First-principles data

C16H14F6N4O6S2Te2 (P-1, no. 2) by r2SCAN+rVV10 => mean Bader basin volume (F) 14.6 Å³
beta-CeIr2Si2 by r2SCAN => states at Fermi level with spin-orbit coupling 0.57 per eV per atom
CuIrScTi (F-43m, no. 216) by r2SCAN => reflectance (450 nm) 31 %, reflectance (550 nm) 44 %, reflectance (633 nm) 56 %, reflectance (650 nm) 56 %
Ti4Pd3Cu2 (C2/m) by r2SCAN => mean Bader charge (Ti) 1.22 e, mean Bader charge (Pd) -1.19 e, mean Bader charge (Cu) -0.67 e
AgAl2CrIr2Ti2 (P-4m2, no. 115) by r2SCAN => resistivity times mean free path along worst axis 22.3 ×10⁻¹⁶ Ω m², spin polarisation of current 34 %
Cu2InTh (P6_3/mmc, no. 194) by r2SCAN => energy of formation -0.31 eV/atom
IrRu2V (P1, no. 1) by r2SCAN => energy of formation -0.28 eV/atom
Ba2BrN (R-3m, no. 166) by r2SCAN+rVV10 => field gradient Vzz (Ba) -0.199 ×10²¹ V/m², field gradient's asymmetry (Ba) 0.00, quadrupole coupling size (Ba) 1.13 MHz, highest NQR line (Ba) 0.567 MHz, field gradient Vzz (N) 0.89 ×10²¹ V/m², field gradient's asymmetry (N) 0.00
Cr2RhV3 (P4/mmm, no. 123) by r2SCAN => mean Bader basin volume (V) 10.9 Å³, mean Bader basin volume (Cr) 13.6 Å³, mean Bader basin volume (Rh) 18.1 Å³
F12Hf3ORb2 (R-3m, no. 166) by r2SCAN => energy of formation -3.91 eV/atom
La3Ag3Au2 (P-62m) by r2SCAN => resistivity times mean free path along worst axis 18.7 ×10⁻¹⁶ Ω m²
Ge2Ru2Sm3 (Pbcm, no. 57) by r2SCAN => resistivity times mean free path along worst axis 79.3 ×10⁻¹⁶ Ω m²